Relaxed structures from a DFT study of these cases:
- an O vacancy with added N near the interface of amorphous HfO2 on amorphous SiO2
- an O vacancy near the interface of amorphous HfO2 on amorphous SiO2

They can include metastable forms and reference structures, such as a clean host or a free molecule. Learned potentials proposed many of the starting structures, and made any amorphous part.

A periodic cell (Hf40O150Si35), relaxed in r2SCAN:
225
Lattice="11 0 0 0 11 0 0 0 24.3671" pbc="T T T"
O 7.027 3.657 0.073
Si 7.974 2.334 0.202
Hf 8.059 7.324 0.176
Hf 3.357 10.759 0.199
O 1.24 3.219 0.559
O 0.895 8.678 0.712
O 6.993 1.238 0.949
Hf 4.364 7.584 0.864
O 9.301 2.745 1.084
Hf 10.58 4.551 1.135
O 6.275 7.998 1.241
O 1.675 0.261 1.253
O 8.723 5.757 1.46
O 9.022 8.673 1.458
Hf 7.237 10.056 1.502
Hf 10.836 10.443 1.465
O 3.522 9.283 1.823
O 3.991 0.899 1.866
O 8.969 0.109 2.012
Hf 2.235 2.076 2.087
O 0.66 5.797 2.247
O 3.427 6.69 2.399
O 4.141 3.364 2.54
Hf 5.649 1.951 2.714
O 0.11 1.245 2.892
O 5.815 10.804 2.946
O 7.365 3.012 2.981
Hf 9.221 1.855 3.137
Hf 1.58 7.606 3.11
O 0.193 9.172 3.061
O 9.797 4.078 3.223
Hf 7.905 4.98 3.22
O 1.436 3.354 3.412
O 7.508 9.167 3.372
Hf 9.315 8.352 3.47
Hf 3.704 10.424 3.474
Hf 4.03 5.126 3.629
O 5.986 5.534 3.593
O 2.504 0.955 3.917
Hf 0.396 4.911 4.296
O 8.362 6.695 4.3
O 10.917 7.069 4.333
O 8.2 0.581 4.422
O 2.786 8.692 4.354
O 2.174 5.934 4.516
O 5.426 1.68 4.676
Hf 6.619 10.161 4.892
Hf 1.127 1.882 5.083
O 10.014 2.284 5.175
O 4.613 10.219 5.239
O 3.963 3.914 5.305
O 7.621 4.456 5.443
O 9.345 9.129 5.411
O 4.417 6.361 5.453
O 6.11 8.234 5.505
Hf 6.503 6.28 5.713
O 1.311 3.818 5.804
O 10.203 5.234 5.985
O 0.291 0.187 6.068
Hf 9.214 0.313 6.144
Hf 4.043 8.393 6.087
Hf 9.899 7.246 6.16
Hf 4.5 2.249 6.35
Hf 9.044 3.61 6.547
Hf 2.767 5.168 6.504
O 2.537 1.67 6.584
O 7.298 10.635 6.731
O 8.118 6.856 6.984
O 8.284 1.849 7.065
O 0.435 7.983 7.161
O 2.597 9.564 7.182
O 3.236 6.966 7.491
O 4.859 0.565 7.673
O 5.866 2.899 7.721
Hf 0.646 9.997 7.695
O 5.865 5.993 7.783
O 3.399 3.761 7.861
O 4.951 8.917 7.945
O 1.229 5.448 7.951
O 0.023 2.942 8.05
Hf 6.789 0.988 8.239
O 9.743 10.636 8.171
O 8.775 4.276 8.449
Hf 1.916 2.303 8.477
O 1.722 0.297 8.825
Hf 7.743 6.081 8.809
Hf 1.668 7.288 8.787
Hf 3.638 10.368 8.762
Hf 10.809 4.598 9.213
Hf 4.838 7.338 9.186
O 9.745 6.453 9.284
Hf 4.876 3.81 9.382
O 0.445 8.797 9.537
O 8.346 1.657 9.576
O 3.599 1.897 9.574
O 6.978 10.441 9.57
O 3.11 8.457 9.651
O 6.9 7.597 9.752
O 3.764 5.702 9.903
O 6.656 4.76 10.041
Hf 9.251 10.963 10.116
O 5.966 2.257 10.297
O 1.419 3.522 10.267
O 1.043 6.171 10.457
Hf 7.864 3.227 10.644
O 9.011 9.037 10.823
O 10.728 0.868 10.945
O 9.864 3.746 10.896
Hf 10.438 7.595 10.905
O 4.075 10.609 10.987
Hf 7.001 9.18 11.081
O 5.06 8.206 11.16
O 4.007 3.71 11.409
Hf 4.247 1.701 11.525
Hf 2.561 5.087 11.533
Hf 0.268 2.553 11.769
O 9.093 6.472 12.005
Si 4.212 9.319 11.984
O 7.79 10.974 11.972
O 2.312 1.627 12.313
O 7.877 2.555 12.475
O 0.491 7.778 12.564
O 5.599 1.338 12.902
O 1.042 4.248 12.936
O 2.972 8.945 12.91
Si 7.211 1.156 12.953
O 7.367 8.105 13.007
O 5.469 9.684 13.039
O 3.358 6.046 13.073
Si 8.517 6.98 13.395
O 0.223 1.914 13.682
Si 1.713 1.334 13.822
Si 0.184 7.486 14.11
Si 6.214 8.643 14.068
O 9.613 4.099 14.249
O 1.638 10.783 14.158
O 7.744 5.88 14.285
O 9.589 7.772 14.326
Si 2.327 9.364 14.349
Si 0.222 4.435 14.382
Si 4.274 6.098 14.388
O 5.302 7.375 14.36
O 7.659 0.828 14.479
O 5.042 4.671 14.569
O 0.446 6.004 14.64
O 2.73 2.052 14.842
O 1.188 8.416 14.954
Si 8.413 4.696 15.177
O 7.024 9.383 15.244
O 3.514 9.427 15.448
O 7.19 3.759 15.712
Si 7.723 10.816 15.707
O 0.667 3.759 15.778
O 3.485 6.335 15.795
Si 5.577 3.905 15.909
O 4.904 2.448 16.153
Si 3.369 1.971 16.327
O 9.236 10.795 16.311
O 9.167 5.313 16.463
O 3.132 0.506 16.94
O 0.32 1.36 16.87
O 6.84 0.291 16.97
Si 3.429 9.935 16.99
Si 0.883 2.886 17.109
O 5.07 4.781 17.195
Si 4.243 6.186 17.227
O 2.493 2.909 17.319
O 5.385 7.312 17.439
Si 10.031 0.584 17.494
O 4.83 9.799 17.696
O 2.438 9.02 17.88
Si 8.977 5.654 18.021
Si 6.229 10.376 18.139
O 7.689 6.54 18.237
O 9.16 1.746 18.258
O 3.158 6.459 18.396
O 0.161 3.416 18.467
O 10.259 6.476 18.539
O 7.096 9.045 18.479
Si 6.511 7.531 18.58
O 10.429 10.534 18.662
O 8.725 4.289 18.841
Si 2.642 7.88 19.03
Si 9.7 3.04 19.093
O 6.031 0.266 19.449
O 1.244 7.642 19.74
Si 10.719 7.197 19.903
O 5.954 7.168 20.06
O 3.679 8.396 20.181
Si 9.909 10.147 20.153
O 9.868 8.536 20.25
O 8.433 10.725 20.444
Si 7.035 0.487 20.677
O 9.701 2.794 20.708
O 7.22 2.073 20.812
O 10.554 6.135 21.12
Si 4.748 7.553 21.076
O 10.9 10.82 21.243
O 3.96 6.257 21.646
Si 8.377 2.815 21.657
O 7.851 4.296 22.027
O 6.325 10.923 22.002
O 5.423 8.456 22.264
O 0.979 1.827 22.62
O 5.227 4.211 22.628
Si 0.415 0.289 22.695
O 2.609 4.084 22.749
Si 10.681 6.537 22.687
O 1.031 7.487 22.71
Si 3.893 5.121 22.827
Si 6.17 9.695 23.009
O 1.713 10.244 23.024
O 8.533 1.995 23.064
Si 6.705 4.609 23.149
O 9.431 7.4 23.165
Si 1.999 2.767 23.492
O 6.784 6.139 23.576
Si 1.605 8.648 23.64
O 10.78 5.264 23.69
O 3.217 8.597 23.83
O 7.538 9.313 23.787
O 10.438 10.987 23.917
O 3.155 1.758 24.018
O 3.947 5.906 24.23
O 5.31 10.238 24.292
